Crystal, Space group, System, Theory, Result
C₁₄H₁₂CoN₂O₁₀, P-1, at 4 GPa, PBEsol+SOC, net magnetic moment 0.02 μB per atom
Pt1 Sn1 Te6 Ti1, Cm, -, TPSS, density of states within about 0.2 eV of the Fermi level 0.332 states/eV per atom
Ca2 N2 Sn1, C2/m, -, DFT-PBEsol, elastic Debye temperature 439.2 K
C₁₆H₂₂Br₆F₂As₂Sn, P-1, -, r2SCAN+D3(BJ), mean electron effective mass 1.78 electron masses